{"formula": "bare Al(111)", "case": "ordered monolayer of the phosphonic acid C10H6F17O3P (R-PO(OH)2 → RPO3* + H2, R = 1H,1H,2H,2H-perfluorodecyl), 3.63 molecules per nm², 1 per cell", "xc": "optB88-vdW on rev-vdW-DF2 geometries", "remark": "not checked against measurements; noisy by about 0.05 eV", "bare-surface work function Φ_0 [eV]": 4.23}
{"formula": "bare TiC(100)", "case": "ordered monolayer of the thiol C4H10S (R-SH → RS* + ½ H2, R = butyl), 3.57 molecules per nm², 1 per cell", "xc": "optB88-vdW on rev-vdW-DF2 geometries", "remark": "not checked against measurements; noisy by about 0.05 eV", "bare-surface work function Φ_0 [eV]": 4.70}